Task: estimate the r²SCAN result for Fe5Ga (C2/m, no. 12).
Answer: shortest Fe–X distance (X in the first shell) 2.432 Å and first-shell Fe bond distance (max.) 2.971 Å